Formula  Space group  Functional  Excess enthalpy over a mechanical mixture of R3m CsNaTlBi and R3m CsNaTlSb [meV/atom]
Cs2Na2Tl2BiSb  Pm  GGA-PBEsol  0.396